DFT results

Zr10Ga3Bi3 in P-62m | GGA-PBEsol | N(E) within ~0.4 eV of E_F: 0.654 states/eV per atom